Simulation summary

thermal atomic layer deposition of Mo on Mo(110) using Mo(CH₂CHCHCH₂)₃, CH₃CH₂I and H₂, pulsed in that order, doses: 10 Pa for 2 s then 100 Pa for 10 s then 100 Pa for 10 s, with 5 s purges by a mean-field microkinetic model on optB88-vdW//rev-vdW-DF2 (worse than guessing on published processes) (remark: this model missed its lab check; the precursor already loosens a ligand as it lands; the model has no sink for the precursor's carbon, so any that stays limits growth; no growth of Mo, with solid C favoured; that may be false, as this functional puts deposition too far uphill) => net Mo gain per ALD cycle at a substrate temperature of 200 °C 0.00 atoms/nm², net Mo gain per ALD cycle at a substrate temperature of 300 °C 0.00 atoms/nm², net Mo gain per ALD cycle at a substrate temperature of 400 °C 0.013 atoms/nm²